3C-SiC (space group F-43m), interstitial Si, net spin 0 μB at charge +4 and 1 μB at charge +3; HSE06 hybrid DFT (remark: depends on the cell's size; such barriers missed their lab check, and real ones can be far lower); Marcus capture barrier (electron capture at charge +4): 0.82 eV; classical capture barrier from the configuration-coordinate curves (hole capture at charge +3): 1.80 eV
zinc-blende SiGe (space group F-43m), B on Si's site next to a vacancy of Si, an ordered alloy, net spin 1 μB at charge 0 and 2 μB at charge -1; HSE06 hybrid DFT (remark: the spin is unsure; such barriers missed their lab check, and real ones can be far lower); Marcus capture barrier (electron capture at charge 0): 0.65 eV; Marcus capture barrier (hole capture at charge -1): 0.15 eV
bixbyite indium oxide, Na substituting for In (Na_In), In site in a shell of 6 O, mean radius 2.18 Å, charge states -1 and -2 with net moments of 1 μB and 0 μB respectively; r2SCAN meta-GGA (remark: one charge is never the lowest (negative U); from an extrapolated curve; such barriers missed their lab check, and real ones can be far lower); Marcus capture barrier (electron capture at charge -1): 0.51 eV
α-Al2O3 (space group R-3c), F on O's site next to interstitial H, net spin 0 μB at charge +2 and 1 μB at charge +1, in a metastable form at charge +2; DD-r²SCAN (remark: one charge is never the lowest (negative U); the pair isn't bound at some charges; other motions may carry the capture; one vibration describes it poorly; from an extrapolated curve; such barriers missed their lab check, and real ones can be far lower); Marcus capture barrier (hole capture at charge +1): 0.22 eV
cubic calcium fluoride, O substituting for F (O_F), μ_tot(q = +1) = 0 μB, μ_tot(q = 0) = 1 μB; r2SCAN meta-GGA (remark: one vibration describes it poorly; from an extrapolated curve; such barriers missed their lab check, and real ones can be far lower); Marcus capture barrier (electron capture at charge +1): 0.52 eV; Marcus capture barrier (hole capture at charge 0): 0.61 eV
silicon-I, Ge–N complex (Ge_Si–N_i), net spin moment: 1 μB for charge 0, 0 μB for charge -1, metastable defect configuration for charge 0; HISS (remark: other motions may carry the capture; such barriers missed their lab check, and real ones can be far lower); Marcus capture barrier (hole capture at charge -1): 0.17 eV
anatase titanium dioxide, Co substituting for Ti (Co_Ti), μ_tot(q = -1) = 4 μB, μ_tot(q = -2) = 3 μB; DD-r²SCAN (remark: the host also self-traps holes; such barriers missed their lab check, and real ones can be far lower); Marcus capture barrier (hole capture at charge -2): 0.80 eV
α-gallium nitride, Be–Zn complex (Be_Ga–Zn_Ga), μ_tot(q = +1) = 1 μB, μ_tot(q = 0) = 0 μB; HSE06 hybrid DFT (remark: one charge is never the lowest (negative U); from an extrapolated curve; such barriers missed their lab check, and real ones can be far lower); Marcus capture barrier (electron capture at charge +1): 0.53 eV; classical capture barrier from the configuration-coordinate curves (hole capture at charge 0): 0.05 eV; Marcus capture barrier (hole capture at charge 0): 0.05 eV
monoclinic hafnium oxide (space group P21/c), Al–vacancy complex (Al_Hf–V_O), O site in a shell of 4 Hf, mean radius 2.20 Å, charge states -1 and -2 with net moments of 0 μB and 1 μB respectively; HISS (remark: the pair isn't bound at some charges; from an extrapolated curve; such barriers missed their lab check, and real ones can be far lower); Marcus capture barrier (electron capture at charge -1): 0.12 eV
HfZrO4 (space group Pc), N on O's site, on the O site with 2 Hf + 2 Zr neighbours at a mean 2.19 Å, and after taking an electron on the O site with 2 Hf + 2 Zr neighbours at a mean 2.19 Å, net spin 0 μB at charge +5 and 1 μB at charge +4, in a metastable form at charge +4; HSE06 hybrid DFT (remark: it has rearranged away from the named sites; one charge is never the lowest (negative U); an unsure charge correction; the carrier changes its orbital on the way; a lower structure may be missing; such barriers missed their lab check, and real ones can be far lower); Marcus capture barrier (electron capture at charge +5): 0.04 eV
zinc-blende GaAs (space group F-43m), F on As's site, net spin 0 μB at charge +2 and 1 μB at charge +1; HISS (remark: one charge is never the lowest (negative U); other motions may carry the capture; such barriers missed their lab check, and real ones can be far lower); Marcus capture barrier (electron capture at charge +2): 0.03 eV
monoclinic zirconia, C in an interstitial position (C_i), net spin moment: 1 μB for charge -3, 0 μB for charge -4, metastable defect configuration for charge -4; HSE06 hybrid DFT (remark: one charge is never the lowest (negative U); the same atoms are lower as another defect; the host also self-traps holes; such barriers missed their lab check, and real ones can be far lower); Marcus capture barrier (hole capture at charge -4): 1.55 eV
antiferrodistortive strontium titanate, Mo substituting for Ti (Mo_Ti), μ_tot(q = +2) = 0 μB, μ_tot(q = +1) = 1 μB; DD-r²SCAN (remark: the carrier changes its orbital on the way; depends on the cell's size; may include a distortion of the host itself; such barriers missed their lab check, and real ones can be far lower); Marcus capture barrier (electron capture at charge +2): 0.00 eV; classical capture barrier from the configuration-coordinate curves (hole capture at charge +1): 0.78 eV; Marcus capture barrier (hole capture at charge +1): 0.75 eV
diamond-cubic germanium (space group Fd-3m), Al–In complex (Al_Ge–In_Ge), μ_tot(q = 0) = 0 μB, μ_tot(q = -1) = 1 μB; HSE06 hybrid DFT (remark: the pair isn't bound at some charges; the carrier changes its orbital on the way; such barriers missed their lab check, and real ones can be far lower); Marcus capture barrier (electron capture at charge 0): 0.63 eV; Marcus capture barrier (hole capture at charge -1): 0.00 eV
cuprite cuprous oxide, H in an interstitial position (H_i), net spin moment: 1 μB for charge 0, 0 μB for charge -1, metastable defect configuration for charge 0; HISS (remark: one vibration describes it poorly; such barriers missed their lab check, and real ones can be far lower); Marcus capture barrier (electron capture at charge 0): 0.70 eV; Marcus capture barrier (hole capture at charge -1): 0.47 eV
cubic diamond (carbon), O substitutional (O_C), μ_tot(q = +1) = 1 μB, μ_tot(q = 0) = 0 μB; DD-r²SCAN (remark: the spin is unsure; may be a broken-symmetry spin state; the carrier changes its orbital on the way; such barriers missed their lab check, and real ones can be far lower); Marcus capture barrier (electron capture at charge +1): 1.67 eV
beta-gallium oxide, vacancy–H complex (V_Ga–H_i), Ga site in a shell of 4 O, mean radius 1.84 Å, charge states -1 and -2 with net moments of 1 μB and 0 μB respectively, the -1 state being metastable; DD-r²SCAN (remark: the host also self-traps holes; such barriers missed their lab check, and real ones can be far lower); Marcus capture barrier (hole capture at charge -2): 0.15 eV
wurtzite AlN (space group P63mc), interstitial N, net spin 2 μB at charge +1 and 1 μB at charge 0; HISS (remark: other motions may carry the capture; such barriers missed their lab check, and real ones can be far lower); Marcus capture barrier (electron capture at charge +1): 1.23 eV
cubic yttrium oxide, Si substituting for Y (Si_Y), Y site in a shell of 6 O, mean radius 2.28 Å, charge states 0 and -1 with net moments of 1 μB and 0 μB respectively, the 0 state being metastable; HSE06 hybrid DFT (remark: it has rearranged away from the named sites; one charge is never the lowest (negative U); the host also self-traps holes; such barriers missed their lab check, and real ones can be far lower); Marcus capture barrier (hole capture at charge -1): 0.90 eV